Formula; Space group; Functional; Remark; Result
CoAg3; I4/mmm; PBEsol; not the ground state; heat of formation 0.37 eV/atom
Ti3Ta2C2N3; P3m1; r2SCAN; -; "electronic density of states near the Fermi level (within about 0.2 eV) 0.468 states/eV per atom; DOS spin polarization near E_F 46.46 %; maximum spin magnetic moment on a single atom 0.548 μB"